formula & space group & case & theory & remark & result \\
\hline
Hf₄Ag₃AuCu₁₆ & P4̄3m, No. 215 & - & MACE-MPA-0 (machine-learned potential) & - & vt (polycrystal) 2.361 km/s; θD from the mean sound velocity 325.2 K \\
(112̄0) BaGeOsO₆ surface & P312, No. 149 & 5.2 Å thin film & MACE-MPA-0 (machine-learned potential) & - & surface energy 0.41 J m⁻² \\
Fe₅Pt₂PdNi₂ & Pmmm, No. 47 & - & EAM (force field) & - & Hill-averaged shear modulus GH 47.65 GPa; aggregate Young's modulus Y (VRH) 130.4 GPa; Poisson's ratio (Voigt–Reuss–Hill average) 0.368; vL (polycrystal) 4.341 km/s; vt (polycrystal) 1.983 km/s; θD from the mean sound velocity 288.7 K \\
(111) Mn₈N surface & Fm3̄m, No. 225 & 16.5 Å thin film & BEEF-vdW & doubtful: it includes the strain energy of another functional's geometry & surface energy 2.65 J m⁻² \\